formula & system & theory & remark & result \\
\hline
gas-phase oxidative addition MoCp2 + H2O → MoHCp2(OH) & - & PW6B95-D3(BJ)//ωB97X-D3(BJ) & the same calculation in ωB97M-V missed its lab check on activation energies & activation enthalpy at 298 K relative to the separated reactants on the singlet surface 44.1 kJ/mol \\
gas-phase reaction SiMe4 + H2S → SiMe3(SH) + CH4 & - & ωB97M-V//PBE0-D3(BJ) & not checked against measurements; the barrier from the reactants' complex may be much higher & one-step barrier height in enthalpy at 298 K with respect to the free reactants 216.6 kJ/mol; single-step Gibbs energy of the transition state relative to separated reactants at 298 K and 1 bar 257 kJ/mol; single-step Gibbs energy of the transition state relative to separated reactants at 500 K and 1 bar 286 kJ/mol; single-step Gibbs energy of the transition state relative to separated reactants at 700 K and 1 bar 313 kJ/mol \\
gas-phase reaction Sc(OEt)3 → Sc(OH)(OEt)2 + C2H4 & - & r2SCAN-D4//PBE0-D3(BJ) & not checked against measurements & H$_{TS}$ − H$_{reactants}$ at 298 K, single step 262.4 kJ/mol \\
the gas-phase reaction SiH3(NiPr2) + NH3 → SiH2(NH2)(NiPr2) + H2 & - & PBE0-D3(BJ) & not checked against measurements; the barrier from the reactants' complex may be much higher & one-step barrier height in enthalpy at 298 K with respect to the free reactants 136.4 kJ/mol; single-step activation entropy from isolated reactants at T = 298 K, p = 1 bar -165 J/(mol K) \\
gas-phase reaction InEt3 + H2O → InEt2(OH) + C2H6 & - & ωB97M-V//PBE0-D3(BJ) & not checked against measurements; the barrier from the reactants' complex may be much higher & one-step barrier height in enthalpy at 298 K with respect to the free reactants 33.5 kJ/mol; single-step Gibbs energy of the transition state relative to separated reactants at 298 K and 1 bar 79 kJ/mol; single-step Gibbs energy of the transition state relative to separated reactants at 500 K and 1 bar 110 kJ/mol; single-step Gibbs energy of the transition state relative to separated reactants at 700 K and 1 bar 141 kJ/mol \\
the gas-phase silylation Cu(P(CH3)3)(acac) + SiH4 → Cu(P(CH3)3)(SiH3) + Hacac & Hacac: acetylacetone (enol), acac: acetylacetonate & PBE0-D3(BJ)//ωB97X-D3(BJ) & not checked against measurements & activation enthalpy at 298 K relative to the separated reactants on the singlet surface 89.9 kJ/mol \\
the gas-phase reaction HfI4 + Si(OCH3)(OSiH3)3 → Hf(OSi(OSiH3)3)I3 + CH3I & second reactant: a molecular model of a methoxy group; surface modeled: silica & PW6B95-D3(BJ)//ωB97X-D3(BJ) & not checked against measurements; another of the model's groups binds in the highest saddle, which may lie too low & activation enthalpy at 298 K relative to the separated reactants on the singlet surface 90.9 kJ/mol \\
CrO$_{2}$Cl$_{2}$ + H$_{2}$ → Cr(OH)$_{2}$Cl$_{2}$ (addition, gas phase) & - & r2SCAN-D4//ωB97X-D3(BJ) & not checked against measurements & activation enthalpy at 298 K relative to the separated reactants on the singlet surface 113.4 kJ/mol \\
gas-phase reaction SnH3(NiPr2) → SnH2 + HNiPr2 & - & ωB97M-V//PBE0-D3(BJ) & not checked against measurements & H$_{TS}$ − H$_{reactants}$ at 298 K, single step 188.2 kJ/mol; one-step activation free energy at 298 K and 1 bar 188 kJ/mol; one-step activation free energy at 500 K and 1 bar 188 kJ/mol; one-step activation free energy at 700 K and 1 bar 189 kJ/mol \\
gas-phase reaction MoO2Br2 + Si(NH2)4 → MoO2(NHSi(NH2)3)Br + HBr & second reactant: a molecular model of an amino group; surface modeled: silicon nitride & PBE0-D3(BJ)//ωB97X-D3(BJ) & not checked against measurements; the saddle lies below the separated products; another of the model's groups binds in the highest saddle, which may lie too low & activation enthalpy at 298 K relative to the separated reactants on the singlet surface -17.8 kJ/mol \\
gas-phase reaction GeMe3(tBu) → GeHMe3 + Me2C=CH2 & - & CCSD(T)//PBE0-D3(BJ) & not checked against measurements & H$_{TS}$ − H$_{reactants}$ at 298 K, single step 403.7 kJ/mol \\
gas-phase reaction Hf(iPr)(NMe2)3 → HfH(NMe2)3 + propene & - & CCSD(T)//PBE0-D3(BJ) & not checked against measurements & H$_{TS}$ − H$_{reactants}$ at 298 K, single step 137.6 kJ/mol \\
gas-phase reaction ZnH(NEt2) → ZnH2 + EtN=CHMe & - & PBE0-D3(BJ) & not checked against measurements & H$_{TS}$ − H$_{reactants}$ at 298 K, single step 163.5 kJ/mol; Δ‡S (one step, 298 K, 1 bar) 6 J/(mol K) \\
gas-phase reaction GeH3(OH) → GeH2 + H2O & - & ωB97M-V//PBE0-D3(BJ) & not checked against measurements & H$_{TS}$ − H$_{reactants}$ at 298 K, single step 241.7 kJ/mol; one-step activation free energy at 298 K and 1 bar 241 kJ/mol; one-step activation free energy at 500 K and 1 bar 240 kJ/mol; one-step activation free energy at 700 K and 1 bar 240 kJ/mol \\
the gas-phase reaction Rh(iPr-amd)(chd) + NH3 → Rh(NH2)(chd) + HiPr-amd & chd: 1,3-cyclohexadiene, iPr-amd: N,N'-diisopropylacetamidinato & PBE0-D3(BJ) & not checked against measurements; the saddle lies below the separated products; the barrier from the reactants' complex may be much higher & one-step barrier height in enthalpy at 298 K with respect to the free reactants 1.7 kJ/mol; single-step activation entropy from isolated reactants at T = 298 K, p = 1 bar -172 J/(mol K) \\
gas-phase reaction Ni(dmamp)2 + NH3 → Ni(NH2)(dmamp) + Hdmamp & dmamp: 1-dimethylamino-2-methyl-2-propoxo & ωB97M(2)//PBE0-D3(BJ) & not checked against measurements; the saddle lies below the separated products; far from the other functionals; a ground state's spin is unsure; the products need a change of spin; the barrier from the reactants' complex may be much higher & one-step barrier height in enthalpy at 298 K with respect to the free reactants 120.0 kJ/mol \\